Calculated properties

| crystal | case | functional | remark | ⁶⁷Zn quadrupolar coupling constant C_Q [MHz] |
|---|---|---|---|---|
| amorphous Ga-Zn oxide (Ga:Zn = 1:2) | Zn atom (bonded to 3 O and 1 H; to 4 O without the defect; 1.69 Å from the defect) at an O vacancy holding two H (charge 0; as two H on metals; the missing O was bonded to 1 Ga and 3 Zn; nearest metals Ga at 1.7 Å, Zn at 2.2 Å, Zn at 2.4 Å, Zn at 2.5 Å and Zn at 3.3 Å) | HSE06 on r2SCAN geometries | such values missed their lab check; a learned potential made the glass; includes a lasting rearrangement of the glass | -20.0 |